{"formula": "tetragonal Sc5Ni4Ga", "sg": "P4/mmm", "xc": "DFT (r2SCAN)", "permittivity at 633 nm (ε1)": 1.8, "permittivity at 633 nm (ε2)": 10}
{"formula": "BaCaLaBiO6", "sg": "P42/nnm", "xc": "r2SCAN with spin–orbit coupling", "valence spin splitting [meV]": 0.00, "valence spin splitting coefficient α [eV Å]": 0.00, "conduction spin splitting [meV]": 0.00, "conduction spin splitting coefficient α [eV Å]": 0.00}